{"formula": "Cu", "sg": "Fm-3m", "case": "cleavage fracture on a (111) plane decorated with Bi_Cu substitutional defects, 4.52 Bi per nm² or 1 per 4 primitive cells of the plane, neutral cell, cut between atomic planes 2.06 Å apart", "xc": "r2SCAN+rVV10 on r2SCAN geometries", "remark": "not checked against measurements; the guests by themselves already part the crystal", "ideal work of separation to form two relaxed surfaces [J/m2]": 1.378}
{"formula": "HCl adsorbed on Al-terminated theta-CuAl2(001)", "xc": "detailed balance with unit sticking on optB88-vdW//rev-vdW-DF2", "remark": "the same calculation in rev-vdW-DF2 missed its lab check on binding energies; some starts fell apart, so it may be short-lived", "log10 of the thermal desorption rate constant k_des in s⁻¹ at 200 °C": 11.7, "log10 of the thermal desorption rate constant k_des in s⁻¹ at 300 °C": 12.0, "log10 of the thermal desorption rate constant k_des in s⁻¹ at 400 °C": 12.3}
{"formula": "single Mo atom on S-deficient freestanding monolayer 1T-SnS2, one S atom removed from the top surface", "case": "at the transition state for passing through", "xc": "r2SCAN+rVV10", "remark": "the highest hop lies on one face, not in the crossing", "sheet distortion energy (E_dist) [eV]": 2.18}
{"formula": "tetragonal (P42/nmc) HfO2 with Cd on 3.12% of the cation sites and compensating vacancies on 1.56% of the O sites", "case": "stress-free, one quasi-random Hf31CdO63 cell", "xc": "DFT (PBEsol)", "remark": "the same calculation in r2SCAN+rVV10 missed its lab check; the tetragonal cell is distorted, and is tetragonal only on average; the cell is held, and may deform if free; linear only in small fields; functionals disagree widely; the atoms moved further after the cell was relaxed, which leaves some stress", "average clamped static dielectric constant": 79.2, "minimum principal static dielectric constant (clamped, constant strain)": 20.9, "intermediate principal value of the clamped static dielectric tensor": 80.4, "largest eigenvalue of the static dielectric tensor at fixed strain": 136.2}
{"formula": "cubic BAs", "sg": "F-43m", "case": "interstitial Li, charge +1", "xc": "DFT (PBEsol)", "Li–B distance to the 4 nearest B neighbors [Å]": 2.11, "radial force constant kr between Li and each of its 4 nearest B neighbours [eV/Å²]": 3.0, "Li–As distance to the 6 nearest As neighbors [Å]": 2.44, "radial force constant kr between Li and each of its 6 nearest As neighbours [eV/Å²]": 2.7}
{"formula": "α-Co", "case": "Y substitutional", "xc": "RPBE", "remark": "this method missed its lab check", "ΔEf at a hydrostatic volume change ΔV/V0 = -1.5% [meV]": 268, "ΔEf at a hydrostatic volume change ΔV/V0 = +1.5% [meV]": -264, "ΔEf at -2% biaxial strain in the (001) plane [meV]": 454, "ΔEf at +2% biaxial strain in the (001) plane [meV]": -465, "formation energy relative to the unstrained crystal at -1% strain under [100] uniaxial stress [meV]": 64, "formation energy relative to the unstrained crystal at +1% strain under [100] uniaxial stress [meV]": -64}
{"formula": "gaseous Mo(NCMe)2⁻", "case": "quartet, anion of: bis(acetonitrile)molybdenum", "xc": "ωB97X-D3(BJ)", "centre-to-ligand Mo–N distance [Å]": 2.019, "θ_N-Mo-N [°]": 177}
{"formula": "one C atom filling a single Ti vacancy 1.0 Å beneath the Si-terminated (111) facet of TiSi2 (C54)", "case": "axes a < b < c, C relaxes off the site", "xc": "rev-vdW-DF2", "remark": "the clean surface is partly reconstructed", "Δz of C from the topmost clean-surface atoms (positive outward) [Å]": 0.08, "off-site displacement of C [Å]": 2.38, "C–Si nearest-neighbour distance [Å]": 1.83, "C–Ti nearest-neighbour distance [Å]": 2.22, "Bader charge on C [e]": -2.34, "largest host-lattice atomic displacement u_max [Å]": 0.89}
{"formula": "otherwise H-covered Ge(001) with a (2×1) reconstruction", "case": "reaction Br* + H* → HBr(g) (recombinative desorption) at the two atoms of one dimer (Ge-Br and Ge-H), 2.56 nm² cell", "xc": "RPBE//r2SCAN+rVV10", "remark": "not checked against measurements", "net reaction energy to the desorbed, separated products [eV]": 1.59, "reaction energy ΔE before by-product desorption, products adsorbed [eV]": 1.61, "desorption energy of the gaseous product [eV]": -0.01}
{"formula": "gaseous ScS", "case": "name: scandium monosulfide", "xc": "ωB97M-V//ωB97X-D3(BJ)", "Sc(4s) character of the hole left by vertical ionisation [%]": 78, "Sc(3d) character of the hole left by vertical ionisation [%]": 11, "proportion of the orbital losing an electron on vertical ionization that is not described by the free atoms' occupied shells [%]": 10, "RMS radius of the orbital vacated by vertical ionization [Å]": 1.9}
{"formula": "a-Ga-Zn-O (cation ratio Ga:Zn = 1:5)", "case": "O atom (bonded to 4 Zn; 2.63 Å from the defect) at an O vacancy holding one H (charge -1; as H on metal; the missing O was bonded to 4 Zn; nearest metals Zn at 1.8 Å, Zn at 1.8 Å, Zn at 2.2 Å, Zn at 2.7 Å and Zn at 3.3 Å)", "xc": "HSE06 on r2SCAN geometries", "remark": "such values missed their lab check; a learned potential made the glass; metals trap two of the electrons, and in HSE06 such forms are almost never as stable as charge +1", "nuclear quadrupole coupling constant C_Q of ¹⁷O [MHz]": -2.08}
{"formula": "gaseous Ni(CNMe)⁻", "case": "doublet, anion of: (methyl isocyanide)nickel", "xc": "ωB97X-D3(BJ)", "zero-point energy [eV]": 1.243, "smallest harmonic wavenumber [1/cm]": 109, "maximum harmonic wavenumber ν̃_max [1/cm]": 3091}